EAM (force field) gives Au2Ti (Cmcm) a Debye temperature ΘD from the average sound velocity of 173.4 K.
MACE-MPA-0 (machine-learned potential) predicts that tetragonal La2Rh2Pd2BiSbAs2 (P4mm, no. 99) (1:1 superlattice) has a Debye temperature ΘD from the average sound velocity of 219.3 K.
GGA-PBEsol gives orthorhombic Ta2Mo2CoIrRh2 (Pmmm, no. 47) (1:1 superlattice) a Debye temperature ΘD from the average sound velocity of 391.1 K.
rigid-ion Morse (force field) gives tetragonal ZrSnSi2O8 (I-4, no. 82) (1:1 superlattice) a Debye temperature ΘD from the average sound velocity of 701.2 K.
GGA-PBEsol predicts that monoclinic CuPtAl3 (P2/m, no. 10) (1:1 superlattice) has a Debye temperature ΘD from the average sound velocity of 429.0 K.
GGA-PBEsol predicts that orthorhombic TaNbN2 (Pmma, no. 51) (1:1 superlattice) has a Debye temperature ΘD from the average sound velocity of 647.2 K.
PET-MAD-S 1.6 (machine-learned potential) predicts that LaPdAl2 (Cmcm) has a Debye temperature ΘD from the average sound velocity of 268.6 K.
PET-OMat-S (machine-learned potential) predicts that rhombohedral LiSmTeSe (R3m, no. 160) (1:1 superlattice) has a Debye temperature ΘD from the average sound velocity of 190.4 K.